## Al3AsSb2 (P3m1), (11-20) surface, 8.5 Å film
DFT (PBEsol) results
mean distance to the nearest neighbour: 2.553 Å
distance between the film's outermost nuclei: 7.205 Å
shortest distance between two atoms: 2.432 Å

## Ga2SeS (P-3m1), sheet, 2 layers
PBE+D3(BJ) results
mean distance to the nearest neighbour: 2.409 Å
height between the outermost atoms: 12.52 Å
mean spacing of the layers: 7.714 Å

## AgAl5 (C2/m, #12), (100) surface, film thickness 7.0 Å
DFT (r2SCAN) results
mean distance to the nearest neighbour: 2.826 Å
distance between the film's outermost nuclei: 4.758 Å
shortest distance between two atoms: 2.826 Å

## PdSe2 (Pa-3, #205), (001) surface, film thickness 6.2 Å
DFT (PBE) results
mean distance to the nearest neighbour: 2.489 Å
distance between the film's outermost nuclei: 4.843 Å
shortest distance between two atoms: 2.458 Å